Simulation summary

compound	symmetry	case	functional	remark	result
MgSrBa2	P4mm, no. 99	(110) face, film 6.0 angstroms in thickness	LDA	doubtful: it includes the strain energy of another functional's geometry	surface energy 0.6 J/m²
W2NiB2	Immm	(010) surface, 6.8 Å film	HSE12s	doubtful: it includes the strain energy of another functional's geometry	surface energy 3.5 J/m²
ZrRb2Br6	I4/m, no. 87	-	HSE06	-	theoretical widest gap near the Fermi level 3.827 eV; theoretical gap between filled and empty levels 3.827 eV
HfAt4	P-1, no. 2	neutral At monovacancy (V_At) (2-fold site), 30-atom cell, Hf-rich growth conditions	GGA-PBEsol	doubtful: it includes the strain energy of another functional's geometry	formation energy 1.7 eV
AlGaP2	P21/m, no. 11	-	HSE06	-	volume 21 Å³ per atom
Sn2Co	I4/mcm, no. 140	(100) face, film 12.6 angstroms in thickness	LDA	-	work function 4.5 eV
Al6P5Sb	C2, no. 5	neutral antisite P on the Al sublattice (P_Al) (site 2 of 3), supercell of 36 atoms	DD-r2SCANH	-	theoretical widest gap near the Fermi level 1.076 eV; theoretical gap between filled and empty levels 0.789 eV
tetragonal ZrO2	-	Cd on the Zr site (Cd_Zr), 1 out of 16	r2SCAN+D3(BJ)-ATM	-	substitution energy 11.7 eV
TaIrGe	F-43m	(110) surface, 6.3 Å film	GGA-PBEsol	-	surface energy 2.6 J/m²
HfKO3	C2/c, no. 15	-	rMS-RPBEl	-	theoretical smallest direct gap 4.212 eV
Sn3Ge4	Cm, no. 8	neutral Sn monovacancy (V_Sn) (site 1 of 6), 42-atom cell, Ge-rich growth conditions	r2SCAN+D3(BJ)+SOC	doubtful: it includes the strain energy of another functional's geometry	formation energy 1.2 eV
Ti3Se	Cmcm	(010) surface, 9.4 Å film	r2SCAN+D3(BJ)-ATM	-	work function 3.9 eV
Ga2InP2Sb	Imm2, no. 44	(010) face, film 8.2 angstroms in thickness	SevenNet-0 (machine-learned potential)	-	surface energy 0.5 J/m²
La3Pd2NiSn3	P-62m	-	HSE06	doubtful: it includes the strain energy of another functional's geometry	formation energy -1.0 eV per atom
Pb5S3Se2	C2/m, no. 12	(110) face, film 8.0 angstroms in thickness	GGA-PBEsol	-	surface energy 0.4 J/m²
RhZrMg	P4/nmm, no. 129	-	GGA-PBEsol	-	bulk modulus 89 GPa
Ag4Al5	C2/m	Mg substituting for Ag (next to 5 Ag and 7 Al), 1 in 12	PET-OMat-S (machine-learned potential)	-	substitution energy 0.0 eV
Ga2AuPt	P-3m1, no. 164	neutral H interstitial defect (H_i), supercell of 36 atoms	r²SCAN	-	density of states within about 0.4 eV of the Fermi level 0.330 states/eV per atom
TiNiSnS3	-	Bi substituting for Sn in a sheet, 1 in 6	r²SCAN	-	substitution energy -0.1 eV
Pt3Fe2V	P4/mmm, no. 123	-	r²SCAN	-	formation energy -0.4 eV per atom
Ni5Pt6Si	C2/m, no. 12	Fe on the Ni site (Fe_Ni) (site 3 of 3), 1 out of 15	r²SCAN	-	spin polarisation near the Fermi level -55.73 %; largest spin moment on one atom 3.401 μB
Al3PtIr2	P4/mmm, no. 123	-	PBEsol+SOC	-	density of states within about 0.4 eV of the Fermi level 0.226 states/eV per atom
CuBC4N4	P-43m	Hg substituting for B, 1 in 4	GGA-PBEsol	-	lattice constant a 5.526 Å; mean distance from the doped site to its 4 nearest neighbours 2.141 Å; change in volume per atom 9.003 %
CdAs2	I4122, no. 98	Mn on the As site (Mn_As), 1 out of 16	r2SCAN+rVV10	-	theoretical gap between filled and empty levels 0.000 eV